Computed values

## gaseous W(CO)4(SMe2)⁻, doublet, anion of: tetracarbonyl(dimethyl sulfide)tungsten
ωB97X-D3(BJ) results
largest angle subtended at W by C and S: 177 °